Compound, Symmetry, System, Theory, Result
CdMg2Se4Zn, P-42m, -, PBEsol+U, total (electronic + ionic) dielectric constant 8.7
WSnO4, Pnna, +1.5% biaxial strain in the (001) plane, PBEsol, "energy difference ΔE with respect to the unstrained lattice 2.832 meV/atom; average in-plane normal stress (+ tensile, − compressive) 2.146 GPa"
InSbSn, P3m1, "uniaxial [0001] strain of +1.5%, laterally clamped", HSEsol+SOC, average DOS within approximately ±0.2 eV of the Fermi level 0.303 states/eV per atom; Fermi velocity averaged over the Fermi surface 10.45 10⁵ m/s; energy difference ΔE with respect to the unstrained lattice 1.210 meV/atom; uniaxial tensile stress (negative in compression) 0.884 GPa
CSi6Sn, P-42m, ε_biax = -1.2% in the (001) plane, r2SCAN, average volume per atom 18.4 Å^3/atom